Q: What does DFT-r2SCAN give for ordered Ga₀.₂₅Al₀.₇₅As (space group P-43m)?
A: The formation energy per atom is -0.58 eV per atom.

Task: estimate the DFT-HSE06 result for dizinc stannate (Zn₂SnO₄) (space group Pnma).
Answer: formation energy per atom -1.44 eV per atom

Q: What does r²SCAN+rVV10 give for CaGeTe₂ (space group Pm)?
A: The formation energy per atom is -0.95 eV per atom.

Q: What does DFT-r2SCAN give for MgHf₂N₃ (space group Pnma)?
A: The formation energy per atom is -1.77 eV per atom.

Q: What does DFT-r2SCAN give for AgHg₂AlTe₄ (space group I-42m)?
A: The formation energy per atom is -0.32 eV per atom.

Task: estimate the DFT-r2SCAN result for Sr₃Zn₄ (space group Immm).
Answer: formation energy per atom -0.22 eV per atom

Q: What does PBE0 give for ScGaO₃ (space group P-3c1)?
A: The formation energy per atom is -2.86 eV per atom.

Task: estimate the DFT-r2SCAN result for Sc₄TiN₅ (space group I4/mmm).
Answer: formation energy per atom -2.12 eV per atom

Q: What does PBE0 give for SrZn₂O₃ (space group Immm)?
A: The formation energy per atom is -1.92 eV per atom.

Task: estimate the r²SCANh result for barium orthotellurate (Ba₃TeO₆) (space group R-3).
Answer: formation energy per atom -2.48 eV per atom

Task: estimate the r²SCAN+rVV10 result for Zr₅Sn₄ (space group P6₃/mcm).
Answer: formation energy per atom -0.69 eV per atom

As measured, Cu3Si (phase not stated) has a formation enthalpy of -13.6 kJ/mol.
Task: estimate the DFT-r2SCAN result for tricopper silicide (Cu₃Si) (space group P6₃/mmc).
Answer: formation energy per atom -0.05 eV per atom

Task: estimate the DFT-r2SCAN result for GeAsN3 (space group P21).
Answer: formation energy per atom 0.30 eV per atom

Q: What does DFT-r2SCAN give for TlAc3O6 (space group Cmc21)?
A: The formation energy per atom is -2.93 eV per atom.

Q: What does DFT-HSE06 give for orthorhombic lutetium molybdate?
A: The formation energy per atom is -2.57 eV per atom.

Task: estimate the DFT-r2SCAN result for Sc₃S (space group Cmcm).
Answer: formation energy per atom -0.99 eV per atom

Q: What does DFT-r2SCAN give for Sc4GeN3 (space group P63/mmc)?
A: The formation energy per atom is -1.83 eV per atom.

Q: What does r²SCAN+rVV10 give for LiAlGeTe₄ (space group I-4)?
A: The formation energy per atom is -0.47 eV per atom.

Q: What does DFT-r2SCAN give for BaRh₂B₂ (space group I4/mmm)?
A: The formation energy per atom is -0.58 eV per atom.

Task: estimate the DFT-r2SCAN result for Re₄As₆Se₃ (space group R3m).
Answer: formation energy per atom -0.25 eV per atom

Q: What does DFT-HSE06 give for CuZn₂GaS₄ (space group I-4)?
A: The formation energy per atom is -0.85 eV per atom.

Q: What does DFT-r2SCAN give for Fe₈Al (space group R-3)?
A: The formation energy per atom is -0.09 eV per atom.

Task: estimate the DFT-r2SCAN result for LiGdCuTe₄ (space group P4/nmm).
Answer: formation energy per atom -0.84 eV per atom

Task: estimate the r²SCAN+rVV10 result for KLiS (space group P4/nmm).
Answer: formation energy per atom -1.44 eV per atom